Calculated properties

Within transition-state theory on rev-vdW-DF2//r2SCAN+rVV10, the reaction [C8H17S]* + Hf(NMe2)4 → NMe2* + [C8H17S]Hf(NMe2)3 (Hf(NMe2)4 = tetrakis(dimethylamido)hafnium) at a full inhibitor layer of 1-octanethiol (bound by OctSH → C8H17S* + ½ H2; 6.1 per nm²), less one molecule per cell, on bare W(110) (1.48 nm² cell, gas at 10 Pa) (remark: not checked against measurements; an inhibitor lifts off the surface, over an unknown barrier; from a constrained structure, not a true saddle; with estimated vibrations) is found to have a log10 of the rate constant of the reaction from the adsorbed state in s⁻¹ (250 °C) of -54.8.
The reaction [C4H10O3P]H* + HfCl4 → [C4H10O3P]HfCl3* + HCl at a full inhibitor layer of butylphosphonic acid (bound by BuPO3H2 → PC4H10O3* + ½ H2; 5.7 per nm²), less one molecule per cell, on Ru (0001), bare (supercell area 1.57 nm², p_gas = 10 Pa) was studied in transition-state theory on rev-vdW-DF2//r2SCAN+rVV10 (remark: not checked against measurements; the reference layer relaxed to a lower form; with estimated vibrations), where its Arrhenius activation energy of desorption of the gaseous product (250 °C) equals 0.29 eV and its log10 of the rate constant of desorption of the gaseous product in s⁻¹ (250 °C) equals 12.8.
The reaction WCl4* + H2 → WHCl3* + HCl on CH3-terminated a-SiO2 (a proxy for SiOCH, with Si-CH3 and OH coverages of 2.8 and 1.4 nm⁻², respectively) holding the species formed in O-H* + WCl5 → O-WCl4* + HCl (supercell area 1.45 nm², p_gas = 10 Pa) was studied in transition-state theory on r2SCAN+rVV10 (remark: not checked against measurements; one patch of a glass that a learned potential made; the reference surface relaxed to a lower form; the slab may have a lower form), where its Arrhenius activation energy of the reaction from the adsorbed state (250 °C) equals 0.91 eV, its log10 of the prefactor of the reaction from the adsorbed state in s⁻¹ (250 °C) equals 9.0, its log10 of the rate constant of the reaction from the adsorbed state in s⁻¹ (250 °C) equals 0.3, its log10 of the reverse rate constant in s⁻¹ (250 °C) equals 9.7, its Arrhenius activation energy of desorption of the gaseous product (250 °C) equals 0.28 eV and its log10 of the prefactor of desorption of the gaseous product in s⁻¹ (250 °C) equals 14.7.
The reaction Ru(chd)(CO)2* + H2 → Ru(chd)(CO)(H2)* + CO on amorphous MoO3 with 4.1 OH per nm² (a model of molybdenum's native oxide), carrying the product of Ru(chd)(CO)3 → Ru(chd)(CO)2* + CO (supercell area 1.46 nm², p_gas = 10 Pa) was studied in transition-state theory on rev-vdW-DF2//r2SCAN+rVV10 (remark: not checked against measurements; an approximate top, which may be no true saddle; one patch of a glass that a learned potential made; the precursor's own reaction is doubtful; with estimated vibrations), where its log10 of the rate constant of the reaction from the adsorbed state in s⁻¹ (250 °C) equals -3.5.